First-principles data

Ti (space group P63/mmc), Cu migration by the interstitial mechanism; RPBE on r2SCAN geometries (remark: not checked against measurements; activation energies built on it missed their lab check); barrier to long-range 3D migration: 0.19 eV